Computed values

* rhombohedral IO<sub>6</sub>Sr<sub>2</sub>Tl [R3]: r2SCAN calculated E<sub>g</sub> (direct) 3.04 eV, calculated band gap with SOC 2.86 eV
* Ba2Co9O14 [R-3]: r2SCAN+U calculated E<sub>g</sub> (direct) 2.33 eV
* monoclinic GaN<sub>5</sub>O<sub>14</sub> [C2]: HSE06 calculated E<sub>g</sub> (direct) 3.72 eV, calculated band gap with SOC 3.72 eV
* Rb2CeY2S6 [C2/m]: HSE06 calculated E<sub>g</sub> (direct) 2.60 eV, calculated band gap with SOC 2.49 eV